4H-SiC in P63mc, Al on Si's site next to O on C's site, 4H polytype, charge +1, on the Si site with 4 C at 1.88 to 1.89 Å and the C site with 4 Si at 1.88 to 1.90 Å by r2SCAN → average net Bader charge of 2 carbon atoms at a distance of 3.9 Å from the defect centre -2.73 e, average net Bader charge of 3 silicon atoms at a distance of 3.9 Å from the defect centre 2.74 e
CH2 adsorbate on the Mo(110) slab with a pre-existing adlayer of 2.3 Cp rings/nm², in-plane cell area 1.75 nm² by optB88-vdW//rev-vdW-DF2 (remark: the same calculation in rev-vdW-DF2 missed its lab check on clean surfaces; the clean surface's cell may differ in width) → E_ads − E_ads(clean surface), positive if weaker -0.05 eV
perovskite SrHfO3 with 2 K on the Sr site and 1 O vacancy in 8 formula units, most stable configuration found, stress-free, Pm symmetry, pseudocubic setting (a ≤ b ≤ c) by PBEsol (remark: not checked against measurements) → lattice parameter a 4.080 angstrom, cell length b 4.085 angstrom, cell length c 4.090 angstrom, volume per formula unit 68.17 Å³, mean angle subtended at a shared anion by adjacent octahedral cations 161.3 deg, maximum deviation from 90° of the angles between lattice vectors 0.1 deg
ZrCl4 adsorption complex on an isolated two-dimensional MoSe2 single layer, non-dissociative adsorption, θ = 0.66 nm⁻² by HSE06-D3//r²SCAN+rVV10 (remark: not checked against measurements) → E_ads (negative for stable adsorption) -0.82 eV
near-interface As vacancy at Al2O3 on As-terminated GaAs(001), 6.5 Å into the GaAs from interface 1, the upper As-terminated (001) face of GaAs against Al2O3, at a site bonded to 4 Ga by HSE06 (remark: one site in one model) → net spin moment, q = 0 1 μB, nearest Ga–Ga spacing across the vacancy for q = 0 2.80 angstrom, highest Hirshfeld atomic spin density, on Ga, q = 0 0.34 μB
In-Ga-O in the amorphous phase (In:Ga at. ratio 1:5), O atom (bonded to 1 In and 2 Ga; to 1 In and 1 Ga without the defect; 3.47 Å from the defect) at interstitial H (charge -1; as H on metal; nearest metals Ga at 1.7 Å, Ga at 1.8 Å, Ga at 2.7 Å, Ga at 3.2 Å and Ga at 3.2 Å) by r2SCAN (remark: not checked against measurements; a learned potential made the glass; usually not the lowest form at this charge; without the cell's charged background, about 0.2 eV higher per unit of positive charge; with the core hole its sign may differ) → initial-state chemical shift of the O 1s binding energy from its mean in the defect-free film -0.44 eV, initial-state oxygen 1s core-electron binding energy minus that of the same atom without the defect 0.00 eV
wet-etch reaction in which aqueous F⁻ breaks the Si-H bond of a SiH(GeH3)(OH)-H cluster modeling SiGe, 3 extra explicit H2O, [etchant] = 1 M, associative pathway by ωB97M-V/SMD//B3LYP-D4 (remark: this method missed its lab check; rough, as its top isn't a saddle) → ΔG‡ component at 25 °C from the electronic energy in vacuum -43.8 kJ mol⁻¹, continuum solvation correction ΔΔG_solv to the free-energy barrier at 25 °C 65.8 kJ mol⁻¹, ZPE contribution to ΔG‡ at 25 °C 1.0 kJ mol⁻¹, finite-temperature enthalpy correction to the Gibbs free energy barrier (without ZPVE) at 25 °C -5.3 kJ mol⁻¹, −TΔ‡S (25 °C) 64.5 kJ mol⁻¹
gas-phase dissociative electron attachment e⁻ + Fe(CO)3(py) → Fe(CO)2(py)⁻ + CO, py: pyridine by B2GP-PLYP-D3(BJ)//ωB97X-D3(BJ) (remark: not checked against measurements; spin-contaminated; a ground state's spin is unsure) → thermochemical threshold Eth(0 K) 1.04 eV